Calculated properties

harmonic transition-state theory on optB88-vdW//rev-vdW-DF2 gives the reaction Ru(cyclo[C(CH2)CHCHCHCH])(MeCp)* → Ru(MeCp)* + cyclo[C(CH2)CHCHCHCH]* on Ru(0001) (remark: the same calculation in rev-vdW-DF2 missed its lab check on barriers; an adsorbate's ring lies on the surface, and has nearly left its metal) a log10 kf(200 °C) in s⁻¹ of 13.0, a log10 kf(300 °C) in s⁻¹ of 13.1 and a log10 kf(400 °C) in s⁻¹ of 13.1.
harmonic transition-state theory on optB88-vdW//rev-vdW-DF2 gives the reaction Rh(acac)(cod)* → Rh(cyclo[CH2CH2CHCHCH2CHCHCH])(acac)* + H* on Rh(111) precovered with 7.6 O per nm² (1.57 nm² cell, acac: acetylacetonate, cod: 1,5-cyclooctadiene) (remark: the same calculation in rev-vdW-DF2 missed its lab check on clean surfaces' barriers; the layer rearranges into a higher form than its reference, and a lower one may exist; the layer has a lower arrangement that the search missed; the search may have missed a lower arrangement of the layer; may be too fast, as any rise to the separated fragments isn't counted) a log10 kf(200 °C) in s⁻¹ of -4.3, a log10 kf(300 °C) in s⁻¹ of -1.4 and a log10 kf(400 °C) in s⁻¹ of 0.8.